Calculations on tetragonal CaSnS2 (space group P4/mmm) with r2SCAN+rVV10, harmonic yield a lowest optical phonon at Γ (negative if imaginary) by r2SCAN of -51 cm⁻¹, a highest phonon at Γ without the LO shift by r2SCAN of 234 cm⁻¹, a lowest phonon among the waves that double the cell (negative if imaginary) by r2SCAN of -69 cm⁻¹, a most imaginary phonon (negative, or 0 if there is none) by r2SCAN of -69 cm⁻¹ and a top of the phonon spectrum by r2SCAN of 287 cm⁻¹. With r2SCAN, harmonic, we obtain for orthorhombic Na2Ni3S4 (space group Fmmm) (element: Na) a lowest optical phonon at Γ (negative if imaginary) by r2SCAN of 41 cm⁻¹, a highest phonon at Γ without the LO shift by r2SCAN of 387 cm⁻¹, a lowest phonon among the waves that double the cell (negative if imaginary) by r2SCAN of 11 cm⁻¹, a most imaginary phonon (negative, or 0 if there is none) by r2SCAN of 0 cm⁻¹, a top of the phonon spectrum by r2SCAN of 400 cm⁻¹ and a mean phonon frequency by r2SCAN of 206 cm⁻¹. With r2SCAN, harmonic, we obtain for RbK2Ag3Bi2 (space group R-3m) (element: Rb) a lowest optical phonon at Γ (negative if imaginary) by r2SCAN of 47 cm⁻¹, a highest phonon at Γ without the LO shift by r2SCAN of 174 cm⁻¹, a lowest phonon among the waves that double the cell (negative if imaginary) by r2SCAN of 23 cm⁻¹, a most imaginary phonon (negative, or 0 if there is none) by r2SCAN of 0 cm⁻¹, a top of the phonon spectrum by r2SCAN of 177 cm⁻¹ and a mean phonon frequency by r2SCAN of 80 cm⁻¹. With r2SCAN, harmonic, we obtain for Pd2Au (space group Pnma) (element: Au) a lowest optical phonon at Γ (negative if imaginary) by r2SCAN of 49 cm⁻¹, a highest phonon at Γ without the LO shift by r2SCAN of 193 cm⁻¹, a lowest phonon among the waves that double the cell (negative if imaginary) by r2SCAN of 24 cm⁻¹, a most imaginary phonon (negative, or 0 if there is none) by r2SCAN of 0 cm⁻¹, a top of the phonon spectrum by r2SCAN of 200 cm⁻¹ and a mean phonon frequency by r2SCAN of 125 cm⁻¹. With r2SCAN+rVV10, harmonic, we obtain for orthorhombic Ca2PbSnSe4 (space group Cmmm) a lowest optical phonon at Γ (negative if imaginary) by r2SCAN of 48 cm⁻¹, a highest phonon at Γ without the LO shift by r2SCAN of 215 cm⁻¹, a lowest phonon among the waves that double the cell (negative if imaginary) by r2SCAN of 36 cm⁻¹, a most imaginary phonon (negative, or 0 if there is none) by r2SCAN of 0 cm⁻¹, a top of the phonon spectrum by r2SCAN of 215 cm⁻¹ and a mean phonon frequency by r2SCAN of 117 cm⁻¹. Calculations on tetragonal Ti2IrCuSn2 (space group I-42d) (element: Sn) with r2SCAN, harmonic yield a lowest optical phonon at Γ (negative if imaginary) by r2SCAN of 100 cm⁻¹, a highest phonon at Γ without the LO shift by r2SCAN of 286 cm⁻¹, a lowest phonon among the waves that double the cell (negative if imaginary) by r2SCAN of 67 cm⁻¹, a most imaginary phonon (negative, or 0 if there is none) by r2SCAN of 0 cm⁻¹, a top of the phonon spectrum by r2SCAN of 287 cm⁻¹ and a mean phonon frequency by r2SCAN of 177 cm⁻¹. Calculations on tetragonal ReAlGe (space group I4mm) (element: Ge) with r2SCAN, harmonic yield a lowest optical phonon at Γ (negative if imaginary) by r2SCAN of 186 cm⁻¹, a highest phonon at Γ without the LO shift by r2SCAN of 397 cm⁻¹, a lowest phonon among the waves that double the cell (negative if imaginary) by r2SCAN of 129 cm⁻¹, a most imaginary phonon (negative, or 0 if there is none) by r2SCAN of 0 cm⁻¹, a top of the phonon spectrum by r2SCAN of 414 cm⁻¹ and a mean phonon frequency by r2SCAN of 227 cm⁻¹. Calculations on Li10Sc3TeBr17 (space group I-4c2) with r2SCAN, harmonic yield a lowest optical phonon at Γ (negative if imaginary) by r2SCAN of 33 cm⁻¹, a highest phonon at Γ without the LO shift by r2SCAN of 345 cm⁻¹, a most imaginary phonon (negative, or 0 if there is none) by r2SCAN of 0 cm⁻¹, a top of the phonon spectrum by r2SCAN of 345 cm⁻¹, a mean phonon frequency by r2SCAN of 141 cm⁻¹ and a ratio of the lowest phonon gap's upper edge to its lower (1 if there is no gap) by r2SCAN of 1.